wurtzite HgSe (P63mc) by PBEsol -> bulk modulus 51 GPa; vs lab value: HgSe (zincblende, F-43m): bulk modulus 51.7 GPa
SrAu3Si (P4/nmm) by r²SCAN -> net magnetic moment 0.00 μB/atom
Hf3CuGa3 (C2/m) by r²SCAN -> formation energy -0.52 eV/atom
Mn2GaO2(BO3) (Pbam, no. 55) by r²SCAN+U -> shear modulus 62.5 GPa, Young's modulus 167 GPa